formula, space group, case, method, remark, result
ordered FeSi0.5Ge0.5, P4/mmm, -, vdW-DF2, -, density of states within about 0.4 eV of the Fermi level 0.554 states/eV per atom; highest zone-centre vibration of the computed cell 297.7 cm⁻¹; energy of mixing from FeSi and FeGe in the Pm-3m structure 47.81 meV/atom
FePdNi2B2, Fmm2, -, MS1, not the ground state, density of states within about 0.4 eV of the Fermi level 0.639 states/eV per atom; spin polarisation near the Fermi level -24.66 %; largest spin moment on one atom 2.516 μB
Cu2SiO4, I-42d, +1.6% equibiaxial strain in (001), LDA+U, -, density of states within about 0.4 eV of the Fermi level 0.365 states/eV per atom; spin polarisation near the Fermi level -32.45 %; largest spin moment on one atom 0.698 μB
Ag2HgSiSe3Te, Cm, -, WC, -, density of states within about 0.4 eV of the Fermi level 0.138 states/eV per atom
SnSi6C2Ge5, R3m, -, HSE06, -, density of states within about 0.4 eV of the Fermi level 0.034 states/eV per atom
Cd3Al3Sb3SO2, Cm, -, LDA, -, density of states within about 0.4 eV of the Fermi level 0.147 states/eV per atom
PtPd2Al, Fmmm, -, PBEsol, -, density of states within about 0.4 eV of the Fermi level 0.583 states/eV per atom; shear modulus (Hill average) 49.50 GPa; Young's modulus (Hill average) 137.4 GPa; Poisson's ratio (Hill average) 0.388; longitudinal speed of sound in a polycrystal 4.636 km/s; transverse speed of sound in a polycrystal 1.986 km/s
NbVAu2Al2, C2/m, -, r²SCAN+D3(BJ)-ATM, -, density of states within about 0.4 eV of the Fermi level 0.576 states/eV per atom; spin polarisation near the Fermi level 5.69 %; largest spin moment on one atom 2.249 μB; energy of mixing from NbAuAl and VAuAl in the P63/mmc structure -9.054 meV/atom
MgHfNi2, Cmmm, -, SOGGA, -, density of states within about 0.4 eV of the Fermi level 0.626 states/eV per atom
Ta10VMo, C2/m, -, HSE06, -, density of states within about 0.4 eV of the Fermi level 0.959 states/eV per atom
YRuGeSi2, Fmm2, -, r²SCAN+SOC, -, density of states within about 0.4 eV of the Fermi level 0.342 states/eV per atom
Ta2CN, Amm2, -, SOGGA, -, density of states within about 0.4 eV of the Fermi level 0.328 states/eV per atom